formula	system	functional	remark	result
parallel-stacked bilayer MgCl2 (AbC AbC)	sites lettered from the bottom, anions in capitals	r²SCAN+rVV10	not checked against measurements; the conduction edge is a shallow state that may depend on the vacuum's width	vacuum-aligned CBM at the Gamma point (top-side vacuum reference) -1.766 eV; layer-resolved CBM weight (layer 1, numbered bottom to top) 50 %; layer-resolved CBM weight (layer 2, numbered bottom to top) 50 %
5-layer stack of InSe in AbbA CaaC BccB CaaC AbbA stacking	sites lettered from the bottom, anions in capitals	rev-vdW-DF2 with spin-orbit coupling	not checked against measurements	vacuum-aligned CBM at the Gamma point (top-side vacuum reference) -5.055 eV; layer-resolved CBM weight (layer 1, numbered bottom to top) 19 %; layer-resolved CBM weight (layer 2, numbered bottom to top) 21 %; layer-resolved CBM weight (layer 3, numbered bottom to top) 21 %; layer-resolved CBM weight (layer 4, numbered bottom to top) 21 %; layer-resolved CBM weight (layer 5, numbered bottom to top) 19 %